Computed values

Calculations on the interstitial-substitutional C-S pair (S on the Mo site) in Mo (space group Im-3m, #229) (supercell of 108 sites, d_pair = 3.69 Å, no host neighbors in common, CN(C–Mo) = 6) with r²SCAN yield a S off-site displacement of 0.30 Å.
With r²SCAN, we obtain for Ti diffusion by exchange with a vacancy in N3 Nb4 (space group I4/mmm, #139) (substitutional on the Nb site, paired with a Nb vacancy, chemical potentials limited by the elemental phases or spontaneous vacancy formation, competing compounds neglected) (remark: this method missed its lab check; diffusion in real samples may be far faster) a Q with thermal equilibrium vacancies (Nb-rich limit) of 5.17 eV and a Q with thermal equilibrium vacancies (N-rich limit) of 3.54 eV.
With transition-state theory on rev-vdW-DF2//r²SCAN+rVV10, we obtain for the etch step CHF3(g) → CF (on 3 Ta) + F (on 1 Ta) + F (on 3 Ta) + H (on 1 Ta), where that H hasn't left its own atom, but only leans on the surface (CHF3 breaking its C-F bond) on Ta-terminated θ-TaN(0001) surface, free of adsorbates (A = 0.89 nm² per surface cell) (remark: not checked against measurements; a structure isn't fully relaxed; its electronic state is in doubt; the surface is metastable, as it has a lower form) a log10(rate/s⁻¹) per free site, from the gas at 1 Torr and 25 °C of -7.3, a log10(rate/s⁻¹) per free site, from the gas at 1 Torr and 250 °C of -3.0, a log10(rate/s⁻¹) per free site, from the gas at 1 Torr and 600 °C of -0.4 and a log10 of the surface reaction rate constant in s⁻¹ at 25 °C, from the adsorbed state of 1.7.
Calculations on an O atom (bonded to 2 In and 2 Ga; 3.84 Å from the defect) at interstitial H (charge -1; as a hydroxyl; nearest metals Ga at 2.2 Å, Ga at 2.3 Å, Ga at 2.3 Å, Ga at 2.6 Å and Ga at 2.7 Å) in amorphous In-Ga oxide (In:Ga = 1:5) with r²SCAN (remark: not checked against measurements; a learned potential made the glass; metals trap two of the electrons, and in HSE06 such forms are almost never as stable as charge +1; includes a lasting rearrangement of the glass; without the cell's charged background, about 0.2 eV higher per unit of positive charge; with the core hole its sign may differ) yield a ΔEB(O 1s, initial state) with respect to the pristine-film O average of -0.03 eV and an initial-state chemical shift of the O 1s XPS binding energy from the same atom's defect-free value of -0.23 eV.
Calculations on the reaction Mo5Si3(s) + Mo(CO)6(g) → 3 SiO2(s) + 6 MoC(s) with rev-vdW-DF2 (remark: this method missed its lab check, putting depositions too far uphill) yield a reaction energy without zero-point or thermal corrections of -16.40 eV, a reaction free energy at 200 °C with each gas at 1 bar of -14.32 eV, a reaction free energy at 300 °C with each gas at 1 bar of -13.88 eV and a reaction free energy at 400 °C with each gas at 1 bar of -13.43 eV.
Calculations on a vacancy of O next to interstitial H in hexagonal La2O3 (space group P-3m1) (charge -3, spin 1, on the O site with 4 La at a mean 2.39 Å, about C3v symmetry, nucleus: La with 1 H at 2.29 Å and 6 O at 2.39 to 3.01 Å, with the most spin, mean of 3 alike) with r²SCAN on HSE06 geometries (remark: not fully relaxed) yield a net spin within the atom's Voronoi cell of 0.219 electrons.
Calculations on H2 adsorbed on Rh(211) precovered with 2.2 acac per nm² (1.78 nm² cell, acac: acetylacetonate) with optB88-vdW//rev-vdW-DF2 (remark: the same calculation in rev-vdW-DF2 missed its lab check on clean surfaces; it may split as it lands; the clean surface's cell may differ in width) yield a change in adsorption energy relative to the clean surface (positive = weaker binding) of 0.38 eV.
With r²SCAN+rVV10, we obtain for the IrO2/o-Hf0.5Zr0.5O2/IrO2 stack in short circuit ((001)-oriented Pca2_1 film, O-terminated (100) electrodes) (8 cation planes thick, ordered alloy, rutile IrO2 strained to fit the film, abrupt single-domain model, polarization counted from cubic fluorite, with 1/2 O removed for each outermost cation at its top interface, polarized toward the top interface, at the interface that the polarization points away from) (remark: not checked against measurements; an electrode reconstructed; the film became distorted at an interface; the film reconstructed here) an interface distance d from the film's terminal cations to the electrode's first atomic layer of 1.72 Å, an electrode rumpling (first atomic layer) of 0.37 Å, an areal charge density σ of the nearer electrode half from Bader analysis of -0.77 e/nm², an average net Bader charge of the outermost O in the film of -1.09 e and a maximum vertical offset Δz of the film's O from its outermost cations (positive toward the electrode) of 1.50 Å.
With RPBE on r²SCAN geometries, we obtain for Zr diffusion by exchange with a vacancy in Ru1 Ti1 (space group Pm-3m, #221) (from substitutional Zr on the Ru sublattice plus an Ru vacancy, the most stable pair having Zr on an Ti site) (remark: not checked against measurements; a structure wasn't relaxed in its final electronic state; an upper bound; activation energies built on it missed their lab check) an activation energy for migration in three dimensions of 4.28 eV.
With HSE06, we obtain for Hf on Al's site next to La on Al's site in alpha-Al2O3 (space group R-3c) (charge 0, spin 1/2, about C3 symmetry, nucleus: Al with 6 O at 1.82 to 1.99 Å, 2.89 Å from the atom with the most spin, mean of 3 alike) (remark: the isotropic part lacks core polarization) a ²⁷Al principal hyperfine constant Aii (smallest in magnitude) of 4.77 MHz, a ²⁷Al principal hyperfine constant Aii (middle in magnitude) of 4.94 MHz and a largest-magnitude principal value of the ²⁷Al hyperfine tensor of 6.17 MHz.
With DD-PBE0 on HSE06 geometries, we obtain for a pair made of Ga on the Si site and an interstitial Cu atom in alpha-quartz SiO2 (charge -1, spin 1/2, about C1 symmetry, nucleus: O with 2 Si at 1.62 Å, 3.0 Å from the atom with the most spin) (remark: this charge is never the stable one) a ¹⁷O Fermi contact term of -17.0 MHz, an axial component of the ¹⁷O hyperfine tensor, (A∥ − A_iso)/2 of -1.86 MHz, an electric quadrupole interaction constant eQV_zz/h of O-17 of -5.72 MHz and a net spin within the atom's Voronoi cell of 0.022 electrons.
Calculations on K diffusion by exchange with a vacancy in Ni3 Si1 (space group Pm-3m, #221) (on the Ni sublattice, in a pair with one Ni vacancy) with RPBE on r²SCAN geometries (remark: the same calculation in r2SCAN missed its lab check) yield an activation energy of diffusion at a fixed vacancy concentration of 0.44 eV.
With PBEsol, we obtain for an adsorbed Au monomer on Ti(0001) stretched biaxially by 3% (remark: not checked against measurements) a ΔE_hop, easy direction of 0.119 eV.
Calculations on a surface Al atom (bonded to 7 Al, and to C of the adsorbate; 0.2 Å above the adsorbate-free surface's top heavy atom) beside intact adsorbed CO2 on bare (111)-oriented aluminum surface (surface coverage 0.91 nm⁻²) with r²SCAN+rVV10 (remark: at best metastable, as a reacted form is lower) yield a smallest bond length d(Al–Al) of 2.74 Å, a longest Al–Al bond of 2.90 Å and an Al–C bond length to the adsorbate of 2.06 Å.
Calculations on thermal ALD of NiAl on Al/Ni-terminated NiAl(110) from Ni(dmap)2, then Al(CH3)2Cl, then H2 (doses: 10 Pa for 2 s then 100 Pa for 10 s then 100 Pa for 10 s, with 5 s purges, dmap: 1-dimethylamino-2-propoxide) with a mean-field microkinetic model on r²SCAN+rVV10//rev-vdW-DF2 (worse than guessing on published processes) (remark: this model missed its lab check; growth from the precursor alone may be false; the model has no sink for the precursor's carbon, so any that stays limits growth; no growth of NiAl, with solid Al2O3 favoured; that may be false, as this functional puts deposition too far uphill; not yet steady) yield a net Al atom uptake per ALD cycle at 100 °C of 0.016 atoms/nm² and a net Ni atom uptake per ALD cycle at 100 °C of 0.071 atoms/nm².
Calculations on aqueous-phase rupture of the Si–O linkage by HF in aluminum silicate modeled as the cluster SiF3-OAl(OH)2(H2O) (extra explicit waters: 3, etchant: 1 M, mechanism: associative) with ωB97M-V/SMD//B3LYP-D4 (remark: this method missed its lab check; includes the metal's uptake of water; the metal may hold too few waters; forms with a further bridge, which can be much lower, were left out) yield an Int3 adduct free energy vs. free reactants (25 °C) of -26.6 kJ mol⁻¹, a free energy of the adduct INT4 relative to the isolated reactants at 25 °C of -33.5 kJ mol⁻¹, a Gibbs free energy of the fifth transition state (Si–O bond cleavage) relative to the separated reactants at 25 °C of 4.0 kJ mol⁻¹ and a G(product complex) − G(separated reactants) at 25 °C of -16.5 kJ mol⁻¹.